Calculated properties

WCl6 (space group R-3), at 4 GPa by HSE06+D3 => cell parameter a 5.792 Å, length of lattice vector c 15.96 Å, mass per unit volume 4.261 g/cm^3, average nearest-neighbor distance ⟨d_NN⟩ 2.266 Å, shortest Cl nearest-neighbour distance 2.266 Å, largest Cl–ligand distance in the first coordination shell 2.266 Å; vs experimental value: WCl6 (R-3) at ambient pressure: density 3.52 g/cm³ (288 to 298 K); WCl6 (α, R-3) at ambient pressure: a = 6.088, c = 16.68 Å
PdCoSi (space group F-43m) by HSE06 (remark: doubtful: a missing or small moment may come from starting with too little spin, or none) => DOS within ~0.2 eV of E_F 0.373 states/eV per atom, mean Fermi speed 7.534 10⁵ m/s
Cd3N2 (space group C2/m), on the lattice of Ca3N2 by r2SCAN (remark: without LO-TO splitting) => ω_max(Γ) 494 cm-1
ordered CaLaAgSe0.5S2.5 (space group Cm) by WC => theoretical band gap 0.82 eV
ordered CsCuTe0.75Se0.25 (space group Cm) by PBEsol => G_H 5.08 GPa, VRH-averaged elastic modulus E 13.55 GPa, largest normal-mode wavenumber at the simulation cell's Brillouin-zone center 312.2 cm-1, mixing enthalpy with respect to Cmcm CsCuSe and Cmcm CsCuTe 3.236 meV/atom, Poisson's ratio (Voigt–Reuss–Hill average) 0.334, aggregate compressional wave velocity V_P 2.148 km/s
ordered Hf1.5Ti0.5AlC (space group P3m1) by PBEsol => formation energy -0.72 eV per atom
ordered Na0.5Cs0.5BaCl3 (space group R3) by PBEsol => theoretical band gap 5.09 eV
ordered Ga0.25Al0.75P0.25As0.75 (space group Amm2), -1.5% biaxial strain in the (001) plane by PBEsol => lowest zone-centre optic mode frequency (negative when imaginary) 66.76 cm-1, directionally averaged lattice thermal conductivity κ_L at room temperature 36.25 W/m-K, isotopically pure lattice thermal conductivity κ_pure at room temperature, averaged over x, y and z 36.70 W/m-K
Al2In2La (space group I4/mmm) by vdW-DF3-opt2 => DOS within ~0.2 eV of E_F 0.511 states/eV per atom
ordered Hf0.5Zr0.5TaV2Ge2 (space group I4mm) by SCAN => DOS within ~0.4 eV of E_F 0.436 states/eV per atom
PdCu2 (space group P-3m1) by r2SCAN => formation energy -0.05 eV per atom
MnP-type VS, -1% biaxial strain in the (001) plane by CHGNet 0.3.0 (machine-learned potential) => lowest zone-centre optic mode frequency (negative when imaginary) 120.7 cm-1
Al3Hg3Sb3SO2 (space group Cm) by PBEsol => mean atomic volume 26.6 Å³/atom
Al2B3N4As (space group Imm2) by r2SCAN (remark: without LO-TO splitting) => ω_max(Γ) 1006 cm-1
CuScBaTe3 (space group Cmcm) by r2SCAN => cell parameter a 4.344 Å, lattice constant b 14.80 Å, length of lattice vector c 11.06 Å, mass per unit volume 5.871 g/cm^3, average nearest-neighbor distance ⟨d_NN⟩ 2.817 Å
Ti2YN3 (space group P-3m1) by HISS => theoretical band gap 0.00 eV